Calculated properties

According to optB86b-vdW, two WSSe layers in AbA AbA stacking, the top one S-W-Se and the bottom one Se-W-S from below (under a vertical pressure of 2 GPa, sites lettered from the bottom, anions in capitals) (remark: not checked against measurements; sensitive to the choice of valence shells) has a ΔE (ΔH under pressure) vs. AbA BcB stacking of 139.08 meV per unit cell and a spacing of the atomic planes bounding the van der Waals gap of 3.408 Å.